Crystal; Symmetry; System; Functional; Minimum interatomic distance r_min for C-C pairs [angstrom]; Minimum interatomic distance r_min for C-Si pairs [angstrom]; Minimum interatomic distance r_min for C-Co pairs [angstrom]; Minimum interatomic distance r_min for Si-Si pairs [angstrom]; Minimum interatomic distance r_min for Si-Co pairs [angstrom]; Minimum interatomic distance r_min for Co-Co pairs [angstrom]
CoSi; P2₁3, No. 198; randomly distributed substitutional C on Si sites, 3.1 defects per 100 lattice sites, i.e. 6% of the Si sublattice; DFT-PBEsol; 2.71; 2.32; 1.86; 2.61; 2.20; 2.36